Computed values

HfO2 (polar orthorhombic Pca2₁) doped with Ba on 3.12% of the cation sublattice and charge-balanced by vacancies on 1.56% of O sites, (111) film at -1% biaxial strain, one quasi-random Hf31BaO63 cell
functional: r2SCAN+rVV10
remark: not checked against measurements
calculated electronic band gap (counting any defect levels): 4.5 eV

SiC (P63mc), Ge on C's site at the double Shockley stacking fault (6,2) on (0001), 4H polytype, Zhdanov numbers counted towards the Si face, charge 0, relative to its cubic site in the bulk
functional: HSE06 on r2SCAN geometries (VASP)
remark: not checked against measurements
E_site at d = 0.9 Å from the fault center (cation-face side, cubic layer): 0.020 eV
relative energy of the site in a cubic-stacked layer 1.6 Å from the fault centre towards the anion-terminated face: 0.020 eV
relative energy of the site in a cubic-stacked layer 4.1 Å from the fault centre towards the anion-terminated face: 0.010 eV

o-HfO2 (Pca2₁, polar) with 1.56% of O sites vacant and uncompensated, (001) film at 0% biaxial strain, Hf32O63 cell
functional: r2SCAN+rVV10
average Bader charge of Hf: 2.69 e
average Bader charge of O: -1.37 e

Hf (#194), Ta solute atom at an Hf lattice site near the I2 SF on (0001)
functional: DFT-r2SCAN
remark: not checked against measurements
E_seg at the site nearest the fault plane, negative for binding: -0.185 eV